First-principles data

Calculations on the reaction S-S + CH3OH → S-OCH3 + H-S of one molecule with one S-S bond in glassy GeS₂ (at one 2.06 Å bond picked for a low product, with the attacked S bonded to 1 S and 1 Ge, and the leaving S to 1 S and 1 Ge at an angle of 95° to the bond, with the molecule beside it, before it reacts) with r²SCAN+rVV10 (remark: a learned potential made the glass) yield an internuclear distance r(S–S), attacked atom to leaving atom of 2.06 Å, a S···O separation of the attacked centre and the guest molecule's O of 2.93 Å, a distance between the attacking molecule's oxygen and the transferring hydrogen of 0.97 Å and a d(S_leaving–H_transferred) of 5.01 Å.